When an O atom (bonded to 2 In and 2 Zn at 2.02 to 2.24 Å) in amorphous In-Zn oxide (In:Zn = 1:3) (defect-free, quenched sample 6) is calculated with LAK on r²SCAN geometries (remark: such values missed their lab check; a learned potential made the glass), the ¹⁷O quadrupolar coupling constant C_Q is 1.87 MHz.
We ran LAK on r²SCAN geometries on an O atom (bonded to 4 In; 2.55 Å from the defect) at interstitial H (charge -1; as H on metal; nearest metals In at 1.7 Å, In at 2.2 Å, In at 2.6 Å, In at 2.8 Å and In at 2.9 Å) in amorphous In2O3 (remark: such values missed their lab check; a learned potential made the glass; usually not the lowest form at this charge) and found that its ¹⁷O quadrupolar coupling constant C_Q is -1.45 MHz.
When an O atom (bonded to 3 Ga at 1.86 to 2.01 Å) in amorphous In-Ga mixed oxide with a molar In-to-Ga ratio of 1:5 (quenched, defect-free, sample ID 7) is calculated with LAK on r²SCAN geometries (remark: such values missed their lab check; a learned potential made the glass), the ¹⁷O quadrupolar coupling constant C_Q is 6.26 MHz.
We ran HSE06 on r²SCAN geometries on an O atom (bonded to 1 In, 1 Ga and 1 Zn; 3.02 Å from the defect) at an O vacancy (charge +2; the missing O was bonded to 2 In, 1 Ga and 1 Zn; nearest metals In at 2.3 Å, Zn at 2.3 Å, In at 2.9 Å, Ga at 2.9 Å and Ga at 3.4 Å) in a-In–Ga–Zn–O with cation ratio In:Ga:Zn = 2:3:1 (remark: such values missed their lab check; a learned potential made the glass) and found that its ¹⁷O quadrupolar coupling constant C_Q is 4.68 MHz.
We ran LAK on r²SCAN geometries on an O atom (bonded to 2 Ga and 2 Zn; 3.96 Å from the defect) at interstitial H (charge -1; as a hydroxyl; nearest metals Zn at 2.2 Å, Zn at 2.3 Å, Zn at 2.4 Å, Zn at 2.5 Å and Zn at 2.8 Å) in amorphous Ga-Zn mixed oxide with a molar Ga-to-Zn ratio of 1:1 (remark: such values missed their lab check; a learned potential made the glass; metals trap two of the electrons; includes a lasting rearrangement of the glass) and found that its ¹⁷O quadrupolar coupling constant C_Q is -1.82 MHz.
We ran DFT (r2SCAN) on an O atom (bonded to 1 In, 2 Ga and 1 Zn; 4.00 Å from the defect) at an O vacancy holding two H (charge +2; as one H on metal and a hydroxyl; the missing O was bonded to 3 In and 1 Zn; nearest metals In at 2.2 Å, In at 2.4 Å, Zn at 2.5 Å, In at 3.1 Å and In at 3.2 Å) in a-In–Ga–Zn–O with cation ratio In:Ga:Zn = 1:3:6 (remark: such values missed their lab check; a learned potential made the glass) and found that its ¹⁷O quadrupolar coupling constant C_Q is -1.30 MHz and its ηQ is 0.60.
We ran HSE06 on r²SCAN geometries on an O atom (bonded to 1 In and 3 Zn; 3.53 Å from the defect) at an O vacancy (charge 0; the missing O was bonded to 1 In and 3 Zn; nearest metals Zn at 1.6 Å, Zn at 2.1 Å, Zn at 2.3 Å, In at 2.6 Å and Zn at 3.3 Å) in amorphous In-Zn oxide (In:Zn = 1:5) (remark: such values missed their lab check; a learned potential made the glass) and found that its ¹⁷O quadrupolar coupling constant C_Q is -2.21 MHz.
We ran DFT (r2SCAN) on an O atom (bonded to 2 In and 2 Zn; 3.12 Å from the defect) at an O vacancy (charge 0; the missing O was bonded to 2 In and 2 Zn; nearest metals In at 1.7 Å, In at 2.0 Å, Zn at 2.1 Å, Zn at 2.5 Å and In at 3.6 Å) in amorphous In-Zn oxide (In:Zn = 1:1) (remark: such values missed their lab check; a learned potential made the glass) and found that its ¹⁷O quadrupolar coupling constant C_Q is 1.95 MHz and its ηQ is 0.22.